DFT results

## Zn₂SnO₄ (P₄₁₂₂) with Ce replacing 6.25% of the Zn atoms, i.e. 1.5×10²¹ Ce atoms per cm³, periodically repeated neutral dopants, site with 4 O neighbors and point symmetry 2, r2SCAN lattice constants of the pristine host, no SOC
DFT (r2SCAN) results
remark: not checked against measurements
mean energy of the third-lowest majority-spin Ce f level in the conduction band (above the valence band edge): 4.89 eV
bottom of the third-lowest majority-spin Ce f level in the conduction band (above the valence band edge): 4.57 eV
top of the third-lowest majority-spin Ce f level in the conduction band (above the valence band edge): 5.10 eV
filling of the third-lowest majority-spin Ce f level in the conduction band: 0.0 %
share on Ce of the third-lowest majority-spin Ce f level in the conduction band: 86 %